First-principles data

* La2 O5 Sr2 (No. 63): HSE06 net spin moment 0.00 Bohr magnetons per atom
* TaSe2 (P-6m2): r2SCAN+rVV10 (remark: the magnetic order is undecided) net spin moment 0.26 Bohr magnetons per atom
* ZnBeSi2N4 (P21): HSE06 net spin moment 0.00 Bohr magnetons per atom
* Ga3 Ni4 Si1 (No. 146): r2SCAN net spin moment 0.00 Bohr magnetons per atom
* CrFe14Si (Cmmm): r2SCAN net spin moment 2.06 Bohr magnetons per atom
* LiLa3Ti4O12 (Cm): r2SCAN+rVV10 (remark: the magnetic order is undecided) net spin moment 0.00 Bohr magnetons per atom
* B2 Ba1 Ir2 (No. 139): r2SCAN net spin moment 0.00 Bohr magnetons per atom
* Sb2S3 (P21/c): HSE06+D3 net spin moment 0.00 Bohr magnetons per atom
* wurtzite gallium(III) antimonide (No. 186): r2SCAN net spin moment 0.00 Bohr magnetons per atom
* Mn4RuGa5 (P4/mmm): r2SCAN net spin moment 0.00 Bohr magnetons per atom
* Ba1 Rh2 Zn3 (No. 191): r2SCAN net spin moment 0.00 Bohr magnetons per atom
* SrNiAl4 (Cmcm): r2SCAN net spin moment 0.00 Bohr magnetons per atom
* Cd3 I3 P1 (No. 6): r2SCANh net spin moment 0.00 Bohr magnetons per atom
* Ba1 Cr2 O6 (No. 63): r2SCANh (remark: the magnetic order is undecided) net spin moment 0.22 Bohr magnetons per atom
* ordered Hg₀.₇₅Cd₀.₂₅Te (No. 215): r2SCAN+rVV10 net spin moment 0.00 Bohr magnetons per atom
* Sc1 Tc1 (No. 51): r2SCAN net spin moment 0.00 Bohr magnetons per atom
* O6 Sb1 Ta1 Ti1 (No. 2): r2SCAN net spin moment 0.00 Bohr magnetons per atom
* Ni4H (Pm-3m): r2SCAN net spin moment 0.48 Bohr magnetons per atom
* Mo8 W1 (No. 139): r2SCAN net spin moment 0.00 Bohr magnetons per atom
* As4 Ba3 Si2 (No. 15): r2SCAN net spin moment 0.00 Bohr magnetons per atom
* weberite-type Ba₂U₂O₇: r2SCAN+U (remark: the magnetic order is undecided) net spin moment 0.00 Bohr magnetons per atom
* clinohedrite (CaZnSiO₄·H₂O): r2SCAN net spin moment 0.00 Bohr magnetons per atom
* Ba2 O6 Te1 Zn1 (No. 225): r2SCANh net spin moment 0.00 Bohr magnetons per atom
* Ag1 Cd2 In1 S4 (No. 8): r2SCAN net spin moment 0.00 Bohr magnetons per atom